DFT results

With r2SCAN+U, we obtain for Cu8W3MoTc4O24 (R-3) a shear modulus of 80 GPa and a Young's modulus of 215 GPa.

With r2SCAN+rVV10, we obtain for La2NiSnS6 (Cc) a formation energy of -1.5 eV per atom.